DFT results

When Be_Ga-Fᵢ in wurtzite gallium nitride is calculated with HSE06 hybrid DFT (remark: Be_Ga–F_i(+1) can rearrange into a lower defect; Be_Ga–F_i can rearrange into a lower defect), the magnetic moment (q = +1) is 1 μB. When Si_Al-V_Al in θ-aluminum oxide (space group No. 12) is calculated with HSE06 hybrid DFT (remark: the host may rearrange around Si_Al–v_Al(-1)), the magnetic moment (q = -1) is 1 μB. When Pt on Si's site next to Te on Si's site in diamond cubic Si (space group Fd-3m) is calculated with HSE06 hybrid DFT, the magnetic moment (q = +2) is 0 μB and the magnetic moment (q = +1) is 1 μB. We ran HSE06 hybrid DFT on Si_Ga-Ti_Ga in monoclinic gallium(III) oxide and found that its magnetic moment (q = +2) is 0 μB and its magnetic moment (q = +1) is 1 μB. We ran HSE06 hybrid DFT on V_O-V_Si in hafnon (hafnium silicate) (remark: v_O–v_Si can rearrange into a lower defect) and found that its magnetic moment (q = -2) is 0 μB and its magnetic moment (q = -3) is 1 μB. We ran HSE06 hybrid DFT on B_Ga-Se_As in ZB gallium arsenide and found that its magnetic moment (q = +1) is 0 μB. We ran HSE06 hybrid DFT on Zr on Hf's site next to a vacancy of Hf in monoclinic HfO2 (space group P21/c) (remark: the host may rearrange around Zr_Hf–v_Hf(-1)) and found that its magnetic moment (q = -1) is 1 μB. When Al on Ge's site next to a vacancy of O in α-quartz GeO2 (space group P3121) is calculated with HSE06 hybrid DFT, the magnetic moment (q = +1) is 0 μB, the magnetic moment (q = 0) is 1 μB and the magnetic moment (q = -1) is 0 μB.